Computed values

rev-vdW-DF2 predicts that Zr4S4Se3Te (P3m1, #156) has a formation energy of -1.47 eV per atom.
DFT-PBEsol predicts that NbMoAs2 (Imm2) (1 + 1 superlattice) has a bulk modulus of 190 GPa.